Calculated properties

Calculations on Ni$_{2}$LaCaAs$_{2}$ [P$\bar{3}$m1] with r²SCAN yield a density of electronic states at ε$_{F}$ of 0.29 per eV per atom.
Calculations on CoLa$_{2}$Si$_{2}$ [C2/m] with r²SCAN yield a density of electronic states at ε$_{F}$ of 0.35 per eV per atom.
With r²SCAN, we obtain for PdCo$_{2}$Sc$_{6}$ [Immm] a density of electronic states at ε$_{F}$ of 0.90 per eV per atom.
With r²SCAN, we obtain for Zr$_{4}$InN$_{3}$ [P6$_{3}$/mmc] a density of electronic states at ε$_{F}$ of 0.25 per eV per atom.
With r²SCAN, we obtain for Cu2MnS3 [Fdd2] a density of electronic states at ε$_{F}$ of 0.46 per eV per atom.
With r²SCAN, we obtain for InRhHf$_{4}$ [P4/mmm] a density of electronic states at ε$_{F}$ of 0.57 per eV per atom.
Calculations on Ga$_{2}$Sc$_{5}$Te$_{2}$ [Cmce] with r²SCAN yield a density of electronic states at ε$_{F}$ of 0.42 per eV per atom.
Calculations on BiGa$_{6}$In$_{12}$ [P$\bar{1}$] with r²SCAN yield a density of electronic states at ε$_{F}$ of 0.40 per eV per atom.
With r²SCAN+rVV10, we obtain for BiHgSr$_{2}$P [P2$_{1}$/m] a density of electronic states at ε$_{F}$ of 0.002 per eV per atom.
Calculations on ZrAl [Pbcm] with r²SCAN yield a density of electronic states at ε$_{F}$ of 0.54 per eV per atom.
With r²SCAN, we obtain for Pd$_{4}$Sc$_{5}$Ge$_{6}$ [Immm] a density of electronic states at ε$_{F}$ of 0.26 per eV per atom.
Calculations on IrNi$_{6}$Co$_{2}$ [C2/m] with r²SCAN yield a density of electronic states at ε$_{F}$ of 0.86 per eV per atom.
Calculations on Mg2NiIn [P4/mmm] with r²SCAN yield a density of electronic states at ε$_{F}$ of 0.36 per eV per atom.
Calculations on Cu$_{4}$IrZr [F$\bar{4}$3m] with r²SCAN yield a density of electronic states at ε$_{F}$ of 0.82 per eV per atom.
Calculations on Rh$_{6}$MgSiAs$_{3}$ [P$\bar{6}$m2] with r²SCAN yield a density of electronic states at ε$_{F}$ of 0.43 per eV per atom.
With r²SCAN, we obtain for Mn$_{2}$SiB$_{2}$ [Cmmm] a density of electronic states at ε$_{F}$ of 0.17 per eV per atom.
Calculations on ordered La$_{2}$NBr$_{0.5}$Cl$_{0.5}$ [P$\bar{6}$m2] with r²SCAN yield a density of electronic states at ε$_{F}$ of 0.21 per eV per atom.
Calculations on PuWB3 [P21/m] with r²SCAN yield a density of electronic states at ε$_{F}$ of 0.41 per eV per atom.
Calculations on SnCo$_{5}$Y$_{12}$ [Immm] with r²SCAN yield a density of electronic states at ε$_{F}$ of 0.49 per eV per atom.
With r²SCAN, we obtain for Mg8Ag2Sn [Imm2] a density of electronic states at ε$_{F}$ of 0.31 per eV per atom.
With r²SCAN+rVV10, we obtain for BiCu$_{3}$ [P$\bar{3}$m1] a density of electronic states at ε$_{F}$ of 0.40 per eV per atom.
With r²SCAN, we obtain for ordered SrMg$_{0.75}$Zn$_{0.25}$ [P4/mmm] a density of electronic states at ε$_{F}$ of 0.81 per eV per atom.
With r²SCAN, we obtain for ZrMoSb4 [Cm] a density of electronic states at ε$_{F}$ of 0.069 per eV per atom.
Calculations on ordered Sn$_{0.25}$Ge$_{0.75}$ [P$\bar{4}$m2] with r²SCAN yield a density of electronic states at ε$_{F}$ of 0.024 per eV per atom.
Calculations on FeSc$_{4}$Ge$_{8}$ [Pmm2] with r²SCAN yield a density of electronic states at ε$_{F}$ of 0.35 per eV per atom.
With r²SCAN, we obtain for ScPt [Cmcm] a density of electronic states at ε$_{F}$ of 0.53 per eV per atom.
Calculations on CaAu2Bi2 [P21/m] with r²SCAN+rVV10 yield a density of electronic states at ε$_{F}$ of 0.20 per eV per atom.
With r²SCAN, we obtain for GaV$_{6}$P [Pm$\bar{3}$] a density of electronic states at ε$_{F}$ of 1.13 per eV per atom.
Calculations on Fe$_{2}$ZrSc [Fm$\bar{3}$m] with r²SCAN yield a density of electronic states at ε$_{F}$ of 1.12 per eV per atom.
With r²SCAN, we obtain for Ga$_{2}$FeHf [Pnma] a density of electronic states at ε$_{F}$ of 0.45 per eV per atom.
Calculations on SnSr$_{3}$N [Pm$\bar{3}$m] with r²SCAN+rVV10 yield a density of electronic states at ε$_{F}$ of 0.76 per eV per atom.
With r²SCAN+rVV10, we obtain for KYbGeSe4 [P21] a density of electronic states at ε$_{F}$ of 0.41 per eV per atom.